DFT results

the Al2CuMg (001) surface (Cmcm, No. 63) (film thickness 10.6 Å) was studied in GGA-PBEsol, where its surface formation energy equals 1.6 J/m².
beta-Si3N4 was studied in HSE06@PBE, where its computed largest spacing between adjacent energy levels near the Fermi level equals 5.796 eV and its computed occupied-unoccupied gap equals 5.796 eV. Experimentally, Si3N4 (amorphous) has a band gap of 5.0 eV (stoichiometric).
Within rVV10, the WCrB2 (010) surface (Amm2, No. 38) (film thickness 4.5 Å) (remark: doubtful) is found to have a DOS within ~0.2 eV of E_F of 0.896 states/eV per atom.
Within PBE+D3(BJ), an atomically thin sheet of BiSbSeTe2 (C2/m, No. 12) (1 monolayer) is found to have a formation energy of -0.2 eV atom⁻¹.